DFT results

compound & case & method & remark & result \\
\hline
clean germanium (100) surface with p(2×2) ordering of buckled dimers & reaction SiH4 → SiH3* + H*, at a gas pressure of 10 Pa, in a 1.28 nm² simulation cell & transition-state theory on r2SCAN+rVV10 & this method missed its lab check on sticking probabilities; a lower path may exist; the product can fall back, so it assumes a further step that takes 1 s & log10 of the net rate per site in s⁻¹, ignoring competing reactions (150 °C) -0.2; log10 of the net rate per site in s⁻¹, ignoring competing reactions (250 °C) 0.2; log10 of the net rate per site in s⁻¹, ignoring competing reactions (350 °C) 0.5; log10 of the net rate per site in s⁻¹, ignoring competing reactions (450 °C) 0.1 \\
amorphous Al2O3 surface with an OH density of 7.2 nm⁻² & reaction [C4H9O3P]H* + MoOCl4 → [C4H9O3P]MoOCl3* + HCl at a full inhibitor layer of butylphosphonic acid (bound by BuPO3H2 + OH* → PC4H10O3* + H2O; 5.4 per nm²), at a gas pressure of 10 Pa, in a 1.11 nm² simulation cell & transition-state theory on r2SCAN+rVV10 & not checked against measurements; a chelated product may be lower; from a constrained structure, not a true saddle; one patch of a glass that a learned potential made; other bonds change too; the reference layer relaxed to a lower form; the slab has a lower form; the true top may be higher; with estimated vibrations & log10 of the net rate per site in s⁻¹, ignoring competing reactions (250 °C) -8.5; log10 of the net rate per site in s⁻¹, ignoring competing reactions (400 °C) -6.7; log10 of the net rate per site in s⁻¹, ignoring competing reactions (550 °C) -5.6 \\
clean Co(0001) & reaction Hf(NMe2)4 → C8H23HfN4* + H* (by C-H scission; Hf(NMe2)4 = tetrakis(dimethylamido)hafnium) at a full inhibitor layer of acetylacetone (enol) (bound by Hacac → C5H7O2* + ½ H2; 2.7 per nm²), less one molecule per cell,, at a gas pressure of 10 Pa, in a 1.47 nm² simulation cell & transition-state theory on rev-vdW-DF2//r2SCAN+rVV10 & not checked against measurements; assumes that the H is carried off; with estimated vibrations & log10 of the net rate per site in s⁻¹, ignoring competing reactions (150 °C) -3.6; log10 of the net rate per site in s⁻¹, ignoring competing reactions (250 °C) -3.9; log10 of the net rate per site in s⁻¹, ignoring competing reactions (350 °C) -4.1 \\
amorphous HfO2 with 6.7 OH per nm² & reaction Ru(tmm)(CO)3 → Ru(tmm)(CO)2* + CO (Ru(tmm)(CO)3 = tricarbonyl(trimethylenemethane)ruthenium) at a full inhibitor layer of (dimethylamino)trimethylsilane (bound by SiMe3(NMe2) + H* → SiC3H9* + C2H7N; 2.5 per nm²), 1.19 nm² cell, gas at 10 Pa & transition-state theory on optB88-vdW//r2SCAN+rVV10 & not checked against measurements; a higher saddle may lie on the way; an unconfirmed saddle; one patch of a glass that a learned potential made; the separated products may be too high; with estimated vibrations & log10 of the net rate per site in s⁻¹, ignoring competing reactions (150 °C) -25.6; log10 of the net rate per site in s⁻¹, ignoring competing reactions (250 °C) -20.8; log10 of the net rate per site in s⁻¹, ignoring competing reactions (350 °C) -17.5 \\
OH-passivated 4H-SiC(0001) (one Si–OH bond per topmost Si) & reaction O-H* + MoOCl4 → O-MoOCl3* + HCl, at a gas pressure of 10 Pa, in a 0.98 nm² simulation cell & transition-state theory on optB88-vdW//r2SCAN+rVV10 & r2SCAN+rVV10 missed its lab check on sticking probabilities; a higher saddle may lie on the way; an electron probably moves on adsorption; on the hexagonally stacked one of this polytype's two terraces & log10 of the net rate per site in s⁻¹, ignoring competing reactions (150 °C) -6.8; log10 of the net rate per site in s⁻¹, ignoring competing reactions (250 °C) -5.8; log10 of the net rate per site in s⁻¹, ignoring competing reactions (350 °C) -5.2; log10 of the net rate per site in s⁻¹, ignoring competing reactions (450 °C) -4.6 \\
amorphous SiO2 surface with an OH density of 4.1 nm⁻² & reaction O-H* + Ru(tmm)(CO)3 → O-Ru(CO)3(tmm·H)* (Ru(tmm)(CO)3 = tricarbonyl(trimethylenemethane)ruthenium) at a full inhibitor layer of butyltrihydroxysilane (bound by Si(nBu)(OH)3 + H* → SiC4H11O2* + H2O; 2.8 per nm²), less one molecule per cell,, at a gas pressure of 10 Pa, in a 1.45 nm² simulation cell & transition-state theory on ωB97M-V//r2SCAN+rVV10 & not checked against measurements; one patch of a glass that a learned potential made; the product can fall back, so it assumes a further step that takes 1 s; the slab has a lower form; with estimated vibrations & log10 of the net rate per site in s⁻¹, ignoring competing reactions (150 °C) -5.6; log10 of the net rate per site in s⁻¹, ignoring competing reactions (250 °C) -7.3; log10 of the net rate per site in s⁻¹, ignoring competing reactions (350 °C) -8.4 \\
amorphous Si3N4 film surface with NH2 and NH site densities of 4.3 and 4.3 nm⁻², respectively & reaction [C2H2O2]H* + RuO4 → [C2H2O2]ORuO2(OH)* at a full inhibitor layer of acetic acid (bound by AcOH + NH2* → C2H3O2* + NH3; 4.3 per nm²), at a gas pressure of 10 Pa, in a 1.16 nm² simulation cell & transition-state theory on r2SCAN+rVV10 & not checked against measurements; from a constrained structure, not a true saddle; its edge-sharing tetrahedra may be unusually reactive; one patch of a glass that a learned potential made; the slab has a lower form; with estimated vibrations & log10 of the net rate per site in s⁻¹, ignoring competing reactions (150 °C) -5.1; log10 of the net rate per site in s⁻¹, ignoring competing reactions (250 °C) -4.1; log10 of the net rate per site in s⁻¹, ignoring competing reactions (350 °C) -3.9 \\
bare TiN(100) & reaction SiMe(NMe2)3 → SiMe(NMe2)2* + NMe2* (SiMe(NMe2)3 = tris(dimethylamino)(methyl)silane), 1.16 nm² cell, gas at 10 Pa & transition-state theory on rev-vdW-DF2//r2SCAN+rVV10 & this method missed its lab check on sticking probabilities; the product can fall back, so it assumes a further step that takes 1 s & log10 of the net rate per site in s⁻¹, ignoring competing reactions (150 °C) -8.5; log10 of the net rate per site in s⁻¹, ignoring competing reactions (250 °C) -10.4; log10 of the net rate per site in s⁻¹, ignoring competing reactions (350 °C) -11.7; log10 of the net rate per site in s⁻¹, ignoring competing reactions (450 °C) -12.6 \\